Simulation summary

Crystal  Case  Theory  Remark  Result
Ge solute atom in the Σ9 (221)/[1-10] symmetric tilt GB of face-centred cubic Rh  0.87 nm² per solute atom  r2SCAN  this method missed its lab check  segregation energy at the most stable site, relative to a substitutional site in bulk Rh (negative = favorable segregation) -0.43 eV
Mn at the coincidence interface of Rh(111) with N-terminated wurtzite AlN(000-1)  substituting on the most compressed Rh site, one solute atom per 0.75 nm², matched at 4:3 surface cells, rotated by 30°, AlN strained by -0.1% and -0.1%  r2SCAN  not checked against measurements; an idealized interface, with no sites tried inside the AlN  segregation energy ΔE_seg from a bulk Rh substitutional site (negative if bound) -0.30 eV